Pb2SnGeCl8 (P2/m) by optB88-vdW (remark: doubtful: the cell and its end members may not have kept one structure) => energy of mixing from PbSnCl4 and PbGeCl4 in the R-3m structure 2.300 meV/atom